Calculated properties

| Crystal | Case | Theory | Remark | Result |
|---|---|---|---|---|
| antipolar orthorhombic (Pbca) Hf0.5Zr0.5O2 with N on 3.12% of the anion sites and compensating vacancies on 1.56% of the O sites | clamped to the polar phase's (111) plane at -2% biaxial strain, in its own lowest orientation, one quasi-random Hf16Zr16O61N2 cell | r²SCAN+rVV10 | not checked against measurements | shortest axis of the pseudocubic unit cell 5.000 angstrom; intermediate pseudocubic lattice parameter 5.048 angstrom; length of the longest pseudocubic cell edge 5.200 angstrom |
| 4H-silicon carbide | Be_Si-O_i, 4H polytype, charge -1, Cs symmetry, local vibrational mode: the 2nd highest of 4, mostly of atoms other than the defect's O and Be | r2SCAN | - | wave number within the harmonic approximation 1026 cm-1; harmonic wavenumber for ¹²C → ¹³C isotopic substitution at a site 1.36 Å from the O atom of the defect 995 cm-1 |